Calculated properties

Crystal, Space group, System, Theory, Remark, Result
t-phase HfO₂ (P42/nmc) with 6.25% Gd (cation-site basis) and 1.56% compensating O vacancies (O-site basis), -, "clamped to the polar phase's (001) plane at -1% biaxial strain, in its own lowest orientation, one quasi-random Hf30Gd2O63 cell", HSE06 on r²SCAN+rVV10 geometries, "not checked against measurements; the tetragonal cell is distorted, and is tetragonal only on average; 4f levels left out", "E_HOMO − E_HOMO(polar Pca2_1 film), anion-aligned -0.07 eV; E_CBM − E_CBM(polar Pca21 film), aligned at the anions 1.18 eV"
InGaZnO4, -, "recoiling O atom, layered, Ga/Zn-ordered structure, axes b < a < c, bonded to 3 In and 1 Zn, 182-atom cell at 0 K, kicked about 3° off [001], 60° from pointing at a bonded neighbour, on a line that passes 1.7 Å from the Zn atom 4.1 Å ahead, one trajectory after a recoil of 14.3 eV", r²SCAN molecular dynamics, "may be off, as a trajectory didn't conserve energy well", shortest In-In interatomic distance in the supercell during the trajectory 3.13 angstrom; shortest In-O interatomic distance in the supercell during the trajectory 1.80 angstrom; shortest In-Zn interatomic distance in the supercell during the trajectory 3.28 angstrom; shortest O-O interatomic distance in the supercell during the trajectory 2.06 angstrom; shortest O-Zn interatomic distance in the supercell during the trajectory 1.75 angstrom; shortest Zn-Zn interatomic distance in the supercell during the trajectory 2.97 angstrom
ZrBr* → Zr* + Br* elementary step on the (110) facet of ZrAl₃ in the D0₂₃ structure (Al termination), -, -, rev-vdW-DF2, this method puts whole depositions too far uphill, reaction energy with each species adsorbed separately 0.72 eV
amorphous phase of In-Ga-Zn-O with 2:1:2 cation stoichiometry, -, "O atom (neighbours Zn at 1.97 Å (which has 4 O), In at 2.05 Å (4 O), In at 2.17 Å (6 O), Zn at 2.44 Å (5 O); 2.22 Å from the defect) at an O vacancy (charge +2; the missing O was bonded to 2 In, 1 Ga and 1 Zn; nearest metals Zn at 2.0 Å, Ga at 2.5 Å, In at 2.6 Å, In at 2.7 Å and Ga at 2.8 Å)", r²SCAN, such values missed their lab check; a learned potential made the glass, ¹⁷O quadrupole coupling C_Q (eQV_zz/h) -3.71 MHz; EFG asymmetry parameter η 0.79
gas-phase reaction Ru(cyclo[CHCHCHCHN])(EtCp) + Si(NH2)4 → Ru(cyclo[CHCHCHCHN])(NHSi(NH2)3) + EtCpH, -, second reactant: a molecular model of an amino group; surface modeled: silicon nitride; EtCpH: 1-ethylcyclopentadiene, ωB97X-D3(BJ), -, "H-C distance (new bond, second product) 1.11 angstrom; Mayer bond order of the second product's new hydrogen–carbon bond 0.92"
wet-etch step in which aqueous F⁻ breaks the Si-H bond on silicon (modeled as the cluster Si(SiH₃)₃-H), -, "1 further explicit water, etchant at 1 mol/L, associative path", DLPNO-CCSD(T)/CBS//B3LYP-D4 plus ωB97M-V/SMD solvation, "this method missed its lab check; with so few waters the separated reactants lie too high, so the etchant seems too reactive", "Gibbs free energy of the reactant complex relative to the separated reactants at 25 °C 23.1 kJ/mol; ΔG_TS1 relative to the sum of the isolated reactants (Si–F bond making, T = 25 °C) 32.2 kJ/mol; free energy ΔG of the reaction intermediate referenced to infinitely separated reactants (adduct, 25 °C) 20.2 kJ/mol; relative Gibbs energy of TS2 (Si-H cleavage and H transfer, 25 °C, separated reactants = 0) 78.8 kJ/mol; Gibbs free energy change from the separated reactants to the product complex at 25 °C -32.1 kJ/mol"
"Ca- and W-codoped o-ZrO₂ (Pca2₁), Ca at 3.12% and W at 3.12% of the cation sublattice", -, "stress-free, one quasi-random Zr30CaWO64 cell", r²SCAN+rVV10, -, mean net Bader charge of Ca 1.58 e; mean net Bader charge of Zr 2.69 e; mean net Bader charge of W 3.14 e; mean net Bader charge of O -1.33 e
otherwise clean AlSb(110), -, "reaction AsH3(g) + CH3* → AsH2* + CH4(g) (exchange with a surface group; the molecule's H atom bonds to the surface group's C atom, and the rest of the molecule stays on the surface) at a surface Al atom, a neighbouring Sb bears H, 1.61 nm² cell", ωB97M-V//r²SCAN+rVV10, not checked against measurements, "binding energy before reaction (negative if bound) -0.91 eV; reaction energy ΔE, separated reactants → separated products -0.75 eV; reaction energy from separated reactants to adsorbed products, before desorption -1.04 eV; desorption energy E_des (gaseous product) 0.29 eV"
GaSb, -, "nitrogen substitutional on antimony (NSb), neutral", r²SCAN + T-matrix, not checked against measurements, "lowest resonant phonon-scattering frequency, sharp or broad, from the scattering phase shifts 2.6 THz"
dissociation of Co(CO)₄* into Co(CO)₃* and CO* on the Si-terminated CoSi₂(111) slab precovered by N(CH₃)₂ at 2.7 per nm², -, 1.12 nm² cell, optB88-vdW//rev-vdW-DF2, the same calculation in rev-vdW-DF2 missed its lab check on clean surfaces' barriers, forward activation barrier from the adsorbed reactant 0.40 eV; transition-state energy referenced to the vapor-phase reactant -1.64 eV
m-ZrO₂, -, "germanium–carbon complex (GeZr–CO), charge -1, spin 1/2, on the O site with 4 Zr at a mean 2.21 Å, about C1 symmetry, nucleus: Zr with 6 O at 2.07 to 2.29 Å and 1 C at 2.50 Å, 2.5 Å from the atom with the most spin", DD-PBE0 on HSE06 geometries, this charge is never the stable one; the isotropic part lacks core polarization, "b(⁹¹Zr) (axial hf coupling, A∥ = a + 2b) -2.16 MHz"
(001)-oriented polar orthorhombic Hf₀.₅Zr₀.₅O₂ (space group Pca2_1) between short-circuited (110)-oriented tungsten electrodes, -, "8 cation planes thick, ordered alloy, bcc W strained to fit the film, abrupt single-domain model, polarization counted from cubic fluorite, with 1/2 O removed and 1/2 N added for each outermost cation at its top interface, at the bottom electrode", r²SCAN+rVV10, this method missed its lab check; includes any change in the interface's bonding, ΔΦ_B for electrons (P away from electrode − P toward electrode) -0.56 eV; λ_eff -0.045 angstrom
Si–N bond cleavage in Si(CH₂SiH₃)(OH)₂-NHSiH₃ (SiCN cluster model) by HO₂⁻ in aqueous solution with the anion's O–O bond left intact, -, "3 further explicit waters, etchant at 1 mol/L, associative path", r²SCAN-D4/SMD//B3LYP-D4, this method missed its lab check, Gibbs free energy change from the separated reactants to the product complex at 25 °C -26.9 kJ/mol
"adsorbed Ta monomer on compressively strained Mo(110) (1.5%, biaxial)", -, -, r²SCAN+rVV10, this method missed its lab check on metal adatoms, "adatom adsorption energy, E_ads = E(slab+atom) − E(slab) − E(atom) -7.016 eV"
Mo3Si, Pm-3n, Sb migration by the interstitial mechanism, r²SCAN, -, q_Bader(Sb) at the transition state -0.59 e; transition-state antimony magnetic moment 0 Bohr magnetons; V_rel (saddle point) 33.0 Å3; closest Sb-Si contact in the saddle-point configuration 2.41 angstrom; closest Sb-Mo contact in the saddle-point configuration 2.43 angstrom
clean (10-10) facet of GaN, -, "ordered monolayer of the amine C6H7N (R-NH2 → RNH2*, R = phenyl), 3.04 molecules per nm², 1 per cell", optB88-vdW on rev-vdW-DF2 geometries, "this kind of calculation missed its lab check; such changes were mostly too negative; protons moved, so the layer isn't quite the equation's product", "work function shift relative to the uncoated surface, from the vacuum potential step in the absence of band bending -1.10 eV"
amorphous GaZnO_x (Ga/Zn = 1/5), -, "Zn atom (neighbours O at 1.94, 1.95 and 1.97 Å; H at 1.79 Å; nearest metal Zn at 3.04 Å; 1.79 Å from the defect) at an O vacancy holding one H (charge 0; as H on metal; the missing O was bonded to 1 Ga and 3 Zn; nearest metals Zn at 1.6 Å, Ga at 1.9 Å, Zn at 2.3 Å, Zn at 2.3 Å and Ga at 3.2 Å)", LAK on r²SCAN geometries, not checked against measurements; a learned potential made the glass; it may ionize in a larger cell; the isotropic part lacks core polarization; this form is never the stable one in HSE06, a_iso(⁶⁷Zn) 31.2 MHz; principal ⁶⁷Zn HFCC (smallest in magnitude) 27.0 MHz; ⁶⁷Zn HFC tensor principal value of intermediate magnitude 28.5 MHz; largest-magnitude principal component of the zinc-67 hyperfine interaction 38.2 MHz
interstitial-type O defect near the boundary of non-crystalline HfO₂ on non-crystalline InGa₃Zn₂O₈, -, "6.3 Å into the amorphous InGa3Zn2O8 from interface 1, bonded to 1 Ga + 1 O at charge +1, bonded to 1 Ga + 1 In + 2 Zn at charge -2", HSE06, one site in one model, "spin-only total magnetic moment of the supercell, charge state -2 0.00 Bohr magnetons; d(O–Ga), shortest bond of the O atom, q = -2 1.888 angstrom; intrinsic atomic orbital (IAO) partial charge of O in charge state -2 -1.03 e"
isolated Pt atom adsorbed on the basal plane of single-layer 1T-PtSe₂, -, -, rev-vdW-DF2, the same calculation in r2SCAN+rVV10 missed its lab check on metal adatoms, "adatom adsorption energy, E_ads = E(slab+atom) − E(slab) − E(atom) -3.216 eV"
"Sc- and V-codoped o-HfO₂ (Pca2₁), Sc at 9.38% and V at 9.38% of the cation sublattice", -, "stress-free, one quasi-random Hf26Sc3V3O64 cell, uniform polarization reversal through the tetragonal structure", r²SCAN, not checked against measurements; the tetragonal structure is distorted, energy barrier for polarization reversal 55.3 meV per formula unit; energy difference between the reversed and initial states at fixed dopant positions -0.2 meV per formula unit; switched charge density along c divided by two (P_s) 42.9 μC/cm²
amorphous InGaO_x (In/Ga = 3/1), -, "O atom (neighbours Ga at 2.02 Å (which has 5 O), In at 2.19 Å (5 O), In at 2.30 Å (6 O), In at 2.37 Å (6 O)), defect-free, quenched sample 6, 1 eV broadening, energy scale calibrated to ZnO's measured peak", r²SCAN with a full core hole, not checked against measurements; a learned potential made the glass, X-ray absorption cross-section σ at O K-edge peak 1 of 4 1.16 Mb; O K-edge XAS intensity at the top of peak 2 of 4 (as a cross section) 0.69 Mb; O K-edge NEXAFS cross section at the 3rd of 4 maxima 0.52 Mb; peak absorption cross section σ_peak at the oxygen K edge (4th peak out of 4) 0.46 Mb
zinc-blende BN, -, "carbon substitutional on boron (CB), charge -1, Cs symmetry", HSE06 at r²SCAN's lattice, -, ⟨d(C–N)⟩ over 3 N neighbors of the defect C 1.479 angstrom
short-circuited TaN(111)/Hf₀.₅Zr₀.₅O₂(001)/TaN(111) capacitor with a polar Pca2_1 film and Ta-terminated electrodes, -, "8 cation planes thick, ordered alloy, rock-salt TaN strained to fit the film, abrupt single-domain model, polarization counted from cubic fluorite, with 1 O added for each outermost cation at its top interface, polarized toward the top interface", RPBE on r²SCAN+rVV10 geometries, not checked against measurements; an electrode reconstructed, "E_⊥ in the film (normal to the film plane, negative if opposing P) -1.5 MV/cm"
amorphous phase of In-Ga-Zn-O with 2:3:1 cation stoichiometry, -, "In atom (bonded to 4 O and 1 H; to 5 O without the defect; 2.13 Å from the defect) at an O vacancy holding one H (charge +1; as H on metal; the missing O was bonded to 3 In; nearest metals In at 2.0 Å, In at 2.1 Å, In at 2.4 Å, Ga at 3.1 Å and Zn at 3.3 Å)", r²SCAN, "such values missed their lab check, which had only other elements; a learned potential made the glass", ¹¹⁵In NQCC (C_Q) 108 MHz; EFG asymmetry parameter η 0.41